Simulation summary

formula; space group; system; method; remark; result
BaInBi; P3m1; -; AK13; -; hole effective mass mh* harmonically averaged over directions 0.257 mₑ
Ti3Se2S4; C2/m; -; r2SCAN+D3(BJ); -; volume 20 Å^3/atom
Hf2SnS2Se4; P3m1; (0001) plane strained biaxially by +1.5%; PET-OMAD-S+D3(BJ) (machine-learned potential); -; frequency of the lowest Γ-point optical mode (negative values denote imaginary frequencies) 24.15 1/cm
hcp Ir; P63/mmc; +1.2% biaxial strain in the (11-20) plane; optB88-vdW; -; frequency of the lowest Γ-point optical mode (negative values denote imaginary frequencies) 103.5 1/cm
Cd5SSe4; I-4; -; r2SCAN meta-GGA; -; theoretical band gap 1.1 eV
Cd3In3P3SeS2; Cm; -; HSE06 hybrid DFT; -; "volumetric mass density 4.859 g cm⁻³; mean nearest-neighbor separation 2.550 Å; a 7.253 Å; lattice constant b 12.56 Å; c 7.295 Å; β (conventional cell) 109.3 degrees"
NiCo5; P2/m; -; EAM (force field); without LO-TO splitting; highest Γ-point phonon frequency 317 1/cm
Rb2BiSbO4; C2; -; r2SCAN+D3(BJ); -; "average high-frequency dielectric constant 3.676; orientationally averaged refractive index in the long-wavelength limit 1.917"
Rh2CuAl; P4/mmm; lattice fixed to that of Ni2CuAl; r2SCAN meta-GGA; -; "D(E) averaged from about 0.2 eV below to about 0.2 eV above EF 0.931 states/eV per atom; mean Fermi velocity ⟨vF⟩ 3.575 10⁵ m/s; direction-averaged Drude plasma frequency 6.186 eV; Drude ħω_p (ab-plane component) 6.153 eV; c-axis Drude plasma frequency 6.250 eV; direction-averaged resistivity scaling figure of merit (ρ0λ) 6.011 10⁻¹⁶ Ω m²"
TlNbOBr4; C2; -; r2SCAN+rVV10; -; "min. Nb–1NN distance 1.767 Å; longest Nb–X distance (X = first-shell neighbor) 1.767 Å"
Ba2YSbO6; R-3; -; DFT-LDA; -; E_f -3.1 eV atom⁻¹
KNaBa2Br6; R3; -; evGW@r2SCAN; -; theoretical minimum direct band gap 7.611 eV
BeZn3SeTe2S; Pmm2; -; optB88-vdW; -; volume 24 Å^3/atom
Ag2CdSe4; I4_1/a; pressure: 6 GPa; HSEsol; -; volume 20 Å^3/atom
La2Ag3Zn; Cm; -; PET-OMat-S (machine-learned potential); -; volume 24 Å^3/atom
BaSr2CaO4; Cmmm; -; PBEsol+D3(BJ); -; E_f -2.9 eV atom⁻¹